CdSbO3 (#146) / PBEsol / calculated maximum gap around the Fermi energy 1.255 eV / calculated HOMO-LUMO energy gap ΔE_HL 1.255 eV
Ga4Al4NP7 (#8), neutral interstitial O, 32-site supercell / PBEsol (remark: doubtful: this method may have relaxed the cell to another structure than the given one) / calculated maximum gap around the Fermi energy 0.546 eV / calculated HOMO-LUMO energy gap ΔE_HL 0.546 eV
ZnAl2O4 spinel (Fd-3m), Br substituting for O, 1 in 16 / HSE06 / calculated maximum gap around the Fermi energy 4.376 eV / calculated HOMO-LUMO energy gap ΔE_HL 0.000 eV
LiNbO3-type ZnSnO3 (#161), Ir at the Sn position, on 1 of 8 sublattice sites / PBEsol (remark: doubtful) / calculated maximum gap around the Fermi energy 0.673 eV [experiment: undoped ZnSnO3 (R3c): band gap 3.4 eV]